Calculated properties

compound & space group & functional & result \\
\hline
MnSnF4 & C2/c & r2SCAN+U & K/G 2.74; longitudinal acoustic velocity 4.58 km s⁻¹; S-wave velocity V$_S$ 2.27 km s⁻¹; mean sound velocity v$_m$ 2.55 km s⁻¹; Debye temperature T$_D$ 309 K; minimum lattice thermal conductivity κ$_{min}$ 0.85 W/m-K \\
Pt$_9$FeMg$_2$ & P4/mmm, #123 & DFT-r2SCAN & mean atoms-in-molecules (AIM) charge on Mg 1.66 e; mean atoms-in-molecules (AIM) charge on Fe 1.05 e; mean atoms-in-molecules (AIM) charge on Pt -0.49 e \\
AuBa$_2$O$_3$ & Cmcm, #63 & r2SCAN shifted to the HSE06 gap & RI (long-wavelength limit) 2.19; high-frequency dielectric constant 4.80; optical constant n at 589 nm 2.29; birefringence in the long-wavelength limit 0.103; birefringence Δn at 589 nm 0.095; V$_d$ 16 \\
Ag3VCl2F6 & C2/m & DFT-HSE06 & theoretical E$_{gap}$ 1.26 eV \\
PtCo$_2$Fe & I$\bar{4}$m2, #119 & DFT-r2SCAN & average interband contribution to Im(ε) in the 800–2500 nm range 35 \\
YCaBaSbO$_6$ & F$\bar{4}$3m, #216 & DFT-r2SCAN & mean atoms-in-molecules (AIM) charge on Ba 1.58 e; mean atoms-in-molecules (AIM) charge on Ca 1.67 e; mean atoms-in-molecules (AIM) charge on Y 2.22 e; mean atoms-in-molecules (AIM) charge on Sb 3.09 e; mean atoms-in-molecules (AIM) charge on O -1.43 e \\
Sr$_2$SiS$_8$O$_{28}$ & P2$_1$/c, #14 & DFT-r2SCAN & E_above_hull 0.0 meV/atom; E$_{coh}$ 4.58 eV atom⁻¹; mass density 2.71 g/cc \\
Y2AgO4 & I4/mmm & DFT-r2SCAN & Y-4d N(E$_F$) per eV per Y atom 0.003; Ag-4d N(E$_F$) per eV per Ag atom 0.21; O-2p N(E$_F$) per eV per O atom 0.056 \\